First-principles data

Within PBEsol, Si: the Si(001) surface with 1 C and 2 O added, structure 9d3507 is found to have an energy change from the start of -1.43 eV.